crystal  symmetry  method  polycrystalline shear modulus in the Voigt-Reuss-Hill approximation [GPa]  isotropic Young's modulus in the Voigt–Reuss–Hill (VRH) scheme [GPa]  C11 [GPa]  C12 [GPa]  C13 [GPa]  C33 [GPa]
RbCdInBr₆  #149  PET-OMAD-S (machine-learned potential)  4.48  11.84  29.28  14.35  9.04  7.54
HfNbCAl  #186  MACE-MPA-0 (machine-learned potential)  92.54  231.4  277.0  98.26  95.75  256.5